Calculated properties

According to PW6B95-D3(BJ) on a saddle from the learned potential OrbMol-v2, the gas-phase abstraction SiH(N(CH3)2)3 + F → Si(N(CH3)2)3 + HF (remark: not checked against measurements; DFT didn't confirm this saddle) has a transition-state electronic energy relative to the separated reactants (doublet path) of -31.2 kJ/mol.